{"compound": "AlN", "system": "Zr_Al–B_Al, charge -1, spin 1, about Cs symmetry, nucleus: N with 3 Al at 1.83 to 1.85 Å and 1 Zr at 2.40 Å, 2.4 Å from the atom with the most spin", "method": "DD-PBE0 on HSE06 geometries", "remark": "sensitive to the k-mesh", "isotropic hyperfine parameter A_iso of ¹⁴N [MHz]": 3.10, "axial part b of the ¹⁴N hyperfine interaction (A∥ = a_iso + 2b) [MHz]": -0.83, "¹⁴N nuclear quadrupole coupling constant [MHz]": 0.18, "spin density integrated over the atom's Voronoi cell [electrons]": 0.101}